Simulation summary

* HfPd4Au5 (space group P-1): r2SCAN meta-GGA formation energy -0.37 eV/atom
* SrCo2(PO4)2 (space group P-1): r2SCAN+U magnetic moment 0.00 μB/atom
* C7H9NO2 (space group P-1): r2SCAN+rVV10 shifted to the HSE06 gap refractive index at long wavelengths 1.74, electronic permittivity 3.03, refractive index at 589 nm 1.78, birefringence at long wavelengths 0.278, birefringence at 589 nm 0.309, Abbe number 29
* Mg4Pd5Sb4 (space group R3m): r2SCAN meta-GGA states at the Fermi level 0.37 per eV per atom
* K2LiAsI6 (space group R-3): r2SCAN+rVV10 band centre from the valence band top (filled shells, I 5p) -1.27 eV
* Ba4AuGa (space group P4/mmm): r2SCAN+rVV10 interband ε2 (0.5 eV) 33, interband ε2 (0.75 eV) 31, interband ε2 (1 eV) 28, interband ε2 (1.25 eV) 22, interband ε2 (1.5 eV) 15, interband ε2 (2 eV) 9.8
* Nb2CoSi2 (space group Immm): r2SCAN meta-GGA mean Bader charge (Nb) 1.06 e, mean Bader charge (Co) -0.88 e, mean Bader charge (Si) -0.62 e
* Na8GeO6 (space group P6_3cm): HSE06 hybrid DFT theoretical least direct gap 3.27 eV, theoretical band gap with spin-orbit coupling 3.14 eV